With GGA-PBEsol, we obtain for wurtzite CdS (space group P63mc) (+2.25% shear strain between [0001] and [1-100]) a hole eff. mass (directional harmonic avg.) of 0.327 m0, a strain energy of 0.586 meV atom⁻¹ and a tangential stress of 0.339 GPa. In experiments on unstrained CdS (P63mc), the hole mass is 0.8 m_e (density-of-states). With r²SCAN, we obtain for rutile VO2 a near-Fermi-level density of states (DOS, window half-width ≈ 0.2 eV) of 0.434 states/eV per atom, a degree of spin polarisation around E_F of 100 % and a maximum atom-resolved spin moment of 1.110 μB. Calculations on EuMnO2 (space group R-3m, rhombohedral) (+1% equibiaxial strain in (0001)) with GGA-PBE (remark: not the ground state) yield a net magnetization of 2.87 μ_B/atom. Calculations on HfTaVSi6 (space group P2, monoclinic) with MACE-MPA-0 (machine-learned potential) yield a Voigt–Reuss–Hill shear modulus of 122.5 GPa, a modulus of elasticity (Hill average) of 302.3 GPa, a polycrystalline Poisson's ratio ν (Hill average) of 0.234, an aggregate compressional wave velocity V_P of 6.914 km s⁻¹, a transverse elastic wave velocity in the polycrystal of 4.077 km s⁻¹ and a Debye temperature derived from elastic moduli of 551.7 K. With HSE06@PBE, we obtain for BaCdF2Cl2 (space group R-3m) a calculated electronic band gap of 5.35 eV. Calculations on Ti6Co3Al7 (space group Pmm2, orthorhombic) (at 10 GPa) with MACE-MPA-0 (machine-learned potential) yield a volume per atom of 13.8 Å³ per atom. With LDA, we obtain for a sheet of Zr2HfSnTe8 (in-plane ε_xx = ε_yy = -1.6%) a work function Φ of 5.30 eV. Calculations on Ti3Pt (space group Pm-3n) with GGA-PBEsol (remark: doubtful: it includes the strain energy of another functional's geometry) yield an E_form of -0.68 eV/atom.